DFT results

When the dissociation step Al(N(CH3)2)2Cl(ad) → Al(N(CH3)2)2(ad) + Cl(ad) on the Al/Rh-terminated RhAl(110) slab is calculated with harmonic transition-state theory on RPBE//rev-vdW-DF2, the log10 of the forward rate coefficient in s⁻¹ at 200 °C is 9.9, the log10 of the forward rate coefficient in s⁻¹ at 300 °C is 10.6, the log10 of the forward rate coefficient in s⁻¹ at 400 °C is 11.1, the log10 of the site-normalized backward rate constant in s⁻¹ at unit coverages, 300 °C is 11.9 and the log10 of the reactive sticking coefficient at 300 °C is -0.3.
When the elementary step MoF2* + H* → MoF* + HF* on Mo(111) is calculated with harmonic transition-state theory on optB88-vdW//rev-vdW-DF2 (remark: the same calculation in rev-vdW-DF2 missed its lab check on barriers), the log10 of the forward rate coefficient in s⁻¹ per surface site at 200 °C, for unit coverages of the reactants is -4.7, the log10 of the forward rate coefficient in s⁻¹ per surface site at 300 °C, for unit coverages of the reactants is -1.5, the log10 of the forward rate coefficient in s⁻¹ per surface site at 400 °C, for unit coverages of the reactants is 0.8 and the log10 of the site-normalized backward rate constant in s⁻¹ at unit coverages, 300 °C is 12.9.
When ligand loss from Al(N(CH3)2)2Cl* to give Al(N(CH3)2)Cl* and N(CH3)2* on aluminum/cobalt-terminated CoAl(110) is calculated with harmonic transition-state theory on r2SCAN+rVV10//rev-vdW-DF2 (remark: the same calculation in rev-vdW-DF2 missed its lab check on barriers; the barrier may be far too high, as the path may not begin at the reactant's lowest pose; the slab's lower magnetic state isn't used), the log10 of the forward rate coefficient in s⁻¹ at 200 °C is 9.6, the log10 of the forward rate coefficient in s⁻¹ at 300 °C is 10.1, the log10 of the forward rate coefficient in s⁻¹ at 400 °C is 10.4, the log10 of the site-normalized backward rate constant in s⁻¹ at unit coverages, 300 °C is 8.0 and the log10 of the reactive sticking coefficient at 300 °C is 0.0.
We ran harmonic transition-state theory on optB88-vdW//rev-vdW-DF2 on the splitting of surface-bound SiCl3N(C(CH3)(NCH3))(CH3) into surface-bound SiCl2N(C(CH3)(NCH3))(CH3) and one chlorine adatom on the NiSi(111) face terminated by both nickel and silicon (remark: the same calculation in rev-vdW-DF2 missed its lab check on barriers; a lower, chelated state may have been missed) and found that its log10 of the forward rate coefficient in s⁻¹ at 200 °C is 4.8, its log10 of the forward rate coefficient in s⁻¹ at 300 °C is 6.4 and its log10 of the forward rate coefficient in s⁻¹ at 400 °C is 7.4.
When the reaction Ti(CH3)Cl3* + AlI2* → Ti(CH3)Cl2* + AlClI2* on Al-terminated γ-TiAl(110) is calculated with harmonic transition-state theory on RPBE//rev-vdW-DF2 (remark: may include the slab's own magnetism), the log10 of the forward rate coefficient in s⁻¹ per surface site at 200 °C, for unit coverages of the reactants is 7.4, the log10 of the forward rate coefficient in s⁻¹ per surface site at 300 °C, for unit coverages of the reactants is 8.3, the log10 of the forward rate coefficient in s⁻¹ per surface site at 400 °C, for unit coverages of the reactants is 9.0 and the log10 of the site-normalized backward rate constant in s⁻¹ at unit coverages, 300 °C is 10.4.
When the reaction MoNCl4* → MoCl4* + N* on Mo/N-terminated β-Mo2N(001) is calculated with harmonic transition-state theory on RPBE//rev-vdW-DF2 (remark: the program warned about an electronic state; a much lower path may exist), the log10 of the forward rate coefficient in s⁻¹ at 200 °C is -8.0, the log10 of the forward rate coefficient in s⁻¹ at 300 °C is -4.4, the log10 of the forward rate coefficient in s⁻¹ at 400 °C is -1.9 and the log10 of the site-normalized backward rate constant in s⁻¹ at unit coverages, 300 °C is -9.0.
When scission of SiCl3CH3* into SiCl2CH3* and Cl* on the (011) face of PtSi terminated by Si (axes b < a < c) is calculated with harmonic transition-state theory on r2SCAN+rVV10//rev-vdW-DF2 (remark: the same calculation in rev-vdW-DF2 missed its lab check on barriers), the log10 of the forward rate coefficient in s⁻¹ at 200 °C is 5.2, the log10 of the forward rate coefficient in s⁻¹ at 300 °C is 6.5, the log10 of the forward rate coefficient in s⁻¹ at 400 °C is 7.3, the log10 of the site-normalized backward rate constant in s⁻¹ at unit coverages, 300 °C is -7.6 and the log10 of the reactive sticking coefficient at 300 °C is -6.1.
When Cl–H bond scission in adsorbed HCl to give adatoms on iodine-precovered Rh(111) (6.0 I atoms/nm²) (1.01 nm² surface supercell) is calculated with harmonic transition-state theory on optB88-vdW//rev-vdW-DF2 (remark: the same calculation in rev-vdW-DF2 missed its lab check on clean surfaces' barriers), the log10 of the forward rate coefficient in s⁻¹ at 200 °C is 10.4, the log10 of the forward rate coefficient in s⁻¹ at 300 °C is 10.6, the log10 of the forward rate coefficient in s⁻¹ at 400 °C is 10.8 and the log10 of the site-normalized backward rate constant in s⁻¹ at unit coverages, 300 °C is 6.9.
We ran harmonic transition-state theory on rev-vdW-DF2 on the reaction Ti(NH3)CpCl2* → TiCpCl2* + NH3* on N/Ti-terminated TiN(100) (remark: this method missed its lab check on barriers) and found that its log10 of the forward rate coefficient in s⁻¹ at 200 °C is 12.5, its log10 of the forward rate coefficient in s⁻¹ at 300 °C is 12.6, its log10 of the forward rate coefficient in s⁻¹ at 400 °C is 12.6 and its log10 of the site-normalized backward rate constant in s⁻¹ at unit coverages, 300 °C is 4.1.
We ran harmonic transition-state theory on RPBE//rev-vdW-DF2 on the reaction Ru(dmpd)* + H* → Ru* + Hdmpd* on Ru(0001) (Hdmpd: 2,4-dimethyl-1,3-pentadiene, dmpd: 2,4-dimethylpentadienyl) (remark: the saddle is only one stage's, and another may be higher; DFT didn't follow the whole path) and found that its log10 of the forward rate coefficient in s⁻¹ per surface site at 200 °C, for unit coverages of the reactants is -5.6, its log10 of the forward rate coefficient in s⁻¹ per surface site at 300 °C, for unit coverages of the reactants is -2.4, its log10 of the forward rate coefficient in s⁻¹ per surface site at 400 °C, for unit coverages of the reactants is -0.2 and its log10 of the site-normalized backward rate constant in s⁻¹ at unit coverages, 300 °C is 2.1.
We ran harmonic transition-state theory on rev-vdW-DF2 on the Al(CH3)2Cl2* + TaCl4* → Ta(CH3)Cl4* + Al(CH3)Cl2* step on the (110) surface of Al3Ta with Al termination (remark: this method missed its lab check on barriers; the program warned about an electronic state; the saddle is only one stage's, and another may be higher; DFT didn't follow the whole path; further bonds break past the saddle) and found that its log10 of the forward rate coefficient in s⁻¹ per surface site at 200 °C, for unit coverages of the reactants is -12.4, its log10 of the forward rate coefficient in s⁻¹ per surface site at 300 °C, for unit coverages of the reactants is -8.3 and its log10 of the forward rate coefficient in s⁻¹ per surface site at 400 °C, for unit coverages of the reactants is -5.4.
We ran harmonic transition-state theory on RPBE//rev-vdW-DF2 on the reaction SiH2N(C(CH3)(NCH(CH3)2))(CH(CH3)2)* → iPr-amd* + SiH2* on Co(0001) (iPr-amd: N,N'-diisopropylacetamidinate) (remark: the barrier may be far too high, as the path may not begin at the reactant's lowest pose; further bonds break past the saddle) and found that its log10 of the forward rate coefficient in s⁻¹ at 200 °C is -5.0, its log10 of the forward rate coefficient in s⁻¹ at 300 °C is -2.1, its log10 of the forward rate coefficient in s⁻¹ at 400 °C is 0.0 and its log10 of the site-normalized backward rate constant in s⁻¹ at unit coverages, 300 °C is -2.4.
We ran harmonic transition-state theory on rev-vdW-DF2 on the elementary step Ir(CH2CHCHCH2)* + O* → Ir(CH2CHCCH2)* + OH* on Ir(111) (remark: this method missed its lab check on barriers) and found that its log10 of the forward rate coefficient in s⁻¹ per surface site at 200 °C, for unit coverages of the reactants is -3.5, its log10 of the forward rate coefficient in s⁻¹ per surface site at 300 °C, for unit coverages of the reactants is -0.7, its log10 of the forward rate coefficient in s⁻¹ per surface site at 400 °C, for unit coverages of the reactants is 1.3 and its log10 of the site-normalized backward rate constant in s⁻¹ at unit coverages, 300 °C is 3.3.
When the reaction SiH4* → SiH3* + H* on Si-terminated hexagonal MoSi2(10-11) is calculated with harmonic transition-state theory on rev-vdW-DF2 (remark: this method missed its lab check on barriers; the saddle is mainly another motion than the bond's breaking), the log10 of the forward rate coefficient in s⁻¹ at 200 °C is 8.9, the log10 of the forward rate coefficient in s⁻¹ at 300 °C is 9.3, the log10 of the forward rate coefficient in s⁻¹ at 400 °C is 9.7, the log10 of the site-normalized backward rate constant in s⁻¹ at unit coverages, 300 °C is 2.6 and the log10 of the reactive sticking coefficient at 300 °C is -2.3.
When the reaction CH3* + O* → CH2* + OH* on Ni(111) is calculated with harmonic transition-state theory on RPBE//rev-vdW-DF2, the log10 of the forward rate coefficient in s⁻¹ per surface site at 200 °C, for unit coverages of the reactants is 0.0, the log10 of the forward rate coefficient in s⁻¹ per surface site at 300 °C, for unit coverages of the reactants is 2.3, the log10 of the forward rate coefficient in s⁻¹ per surface site at 400 °C, for unit coverages of the reactants is 3.9 and the log10 of the site-normalized backward rate constant in s⁻¹ at unit coverages, 300 °C is 4.5.
We ran harmonic transition-state theory on r2SCAN+rVV10//rev-vdW-DF2 on the reaction C2* → 2 C* on N-terminated ε-TaN(10-11) (remark: the same calculation in rev-vdW-DF2 missed its lab check on barriers; a much lower path may exist) and found that its log10 of the forward rate coefficient in s⁻¹ at 200 °C is -25.3, its log10 of the forward rate coefficient in s⁻¹ at 300 °C is -18.6, its log10 of the forward rate coefficient in s⁻¹ at 400 °C is -13.9 and its log10 of the site-normalized backward rate constant in s⁻¹ at unit coverages, 300 °C is -8.7.
When the reaction Co(CH3CH(CH3)NCHCNCH(CH3)CH3)(iPr-dad)* → Co(iPr-dad)* + CH3CH(CH3)NCHCNCH(CH3)CH3* on Si-terminated CoSi2(111) (iPr-dad: 1,4-diisopropyl-1,4-diazabutadiene) is calculated with harmonic transition-state theory on RPBE//rev-vdW-DF2 (remark: close to its periodic image, so may depend on the cell's size; the barrier may be too low, as DFT didn't follow the whole path; the barrier may be far too high, as the path may not begin at the reactant's lowest pose; DFT didn't follow the whole path), the log10 of the forward rate coefficient in s⁻¹ at 200 °C is 3.7, the log10 of the forward rate coefficient in s⁻¹ at 300 °C is 5.3 and the log10 of the forward rate coefficient in s⁻¹ at 400 °C is 6.4.
We ran harmonic transition-state theory on RPBE//rev-vdW-DF2 on the reaction hfac* → CF2C(O)CHC(CF3)O* + F* on Al-terminated θ-CuAl2(001) (hfac: hexafluoroacetylacetonate) (remark: the surface itself rearranges) and found that its log10 of the forward rate coefficient in s⁻¹ at 200 °C is 9.3, its log10 of the forward rate coefficient in s⁻¹ at 300 °C is 10.0 and its log10 of the forward rate coefficient in s⁻¹ at 400 °C is 10.6.
We ran harmonic transition-state theory on rev-vdW-DF2 on the dissociation of adsorbed CCCHCHCHCHCHO into adsorbed CCCHCHCHCHCO and H on Cu(111) (remark: this method missed its lab check on barriers) and found that its log10 of the forward rate coefficient in s⁻¹ at 200 °C is 1.4, its log10 of the forward rate coefficient in s⁻¹ at 300 °C is 3.7, its log10 of the forward rate coefficient in s⁻¹ at 400 °C is 5.2 and its log10 of the site-normalized backward rate constant in s⁻¹ at unit coverages, 300 °C is 7.2.
We ran harmonic transition-state theory on r2SCAN+rVV10//rev-vdW-DF2 on *CH3CHCH2 → *CH3CCH2 + *H on t-WSi2(112) (tetragonal phase, Si-terminated) (remark: the same calculation in rev-vdW-DF2 missed its lab check on barriers) and found that its log10 of the forward rate coefficient in s⁻¹ at 200 °C is 0.1, its log10 of the forward rate coefficient in s⁻¹ at 300 °C is 2.4, its log10 of the forward rate coefficient in s⁻¹ at 400 °C is 4.0, its log10 of the site-normalized backward rate constant in s⁻¹ at unit coverages, 300 °C is 0.6 and its log10 of the reactive sticking coefficient at 300 °C is -2.6.
When the dissociation of adsorbed CF2 into adsorbed CF and F on W(110) is calculated with harmonic transition-state theory on RPBE//rev-vdW-DF2 (remark: no saddle, as the path falls straight to the products), the log10 of the forward rate coefficient in s⁻¹ at 200 °C is 13.0, the log10 of the forward rate coefficient in s⁻¹ at 300 °C is 13.1, the log10 of the forward rate coefficient in s⁻¹ at 400 °C is 13.1 and the log10 of the site-normalized backward rate constant in s⁻¹ at unit coverages, 300 °C is -8.1.
We ran harmonic transition-state theory on rev-vdW-DF2 on the dissociation of adsorbed SiHF3 into adsorbed SiF3 and adsorbed H on the Si-terminated (021) surface of C49-TiSi2 (indexed with a < c < b) (remark: this method missed its lab check on barriers; the saddle is mainly another motion than the bond's breaking) and found that its log10 of the forward rate coefficient in s⁻¹ at 200 °C is 9.4, its log10 of the forward rate coefficient in s⁻¹ at 300 °C is 9.7, its log10 of the forward rate coefficient in s⁻¹ at 400 °C is 10.0, its log10 of the site-normalized backward rate constant in s⁻¹ at unit coverages, 300 °C is 3.7 and its log10 of the reactive sticking coefficient at 300 °C is -3.8.
We ran harmonic transition-state theory on rev-vdW-DF2 on the step Al(Me-amd)(CH3)_ad → Al(Me-amd)_ad + CH3_ad on the Al/Ir-terminated IrAl(110) slab (Me-amd: N,N'-dimethylacetamidinate) (remark: this method missed its lab check on barriers) and found that its log10 of the forward rate coefficient in s⁻¹ at 200 °C is 8.3, its log10 of the forward rate coefficient in s⁻¹ at 300 °C is 9.2, its log10 of the forward rate coefficient in s⁻¹ at 400 °C is 9.8 and its log10 of the site-normalized backward rate constant in s⁻¹ at unit coverages, 300 °C is 6.6.
When CH3CH(CH3)NCHCNC(CH2)CH3(ads) → CH3CH(CH3)NCHC(ads) + CH3C(CH2)N(ads) on NiSi2(111) with Si termination is calculated with harmonic transition-state theory on rev-vdW-DF2 (remark: this method missed its lab check on barriers), the log10 of the forward rate coefficient in s⁻¹ at 200 °C is 2.7, the log10 of the forward rate coefficient in s⁻¹ at 300 °C is 4.5, the log10 of the forward rate coefficient in s⁻¹ at 400 °C is 5.8 and the log10 of the site-normalized backward rate constant in s⁻¹ at unit coverages, 300 °C is 3.7.